Calculated properties

Compound  Space group  Method  ΔE for the lowest-energy site swap of two unlike atoms [eV]
AgAl2  Fm-3m, cubic  r²SCAN  0.76
Nb2MnFe3  P6_3/mmc, hexagonal  r²SCAN  0.16
Li3LaAs2  P-3m1  r²SCAN  2.47
Sr4ZrN4  P-1  HSE06  1.87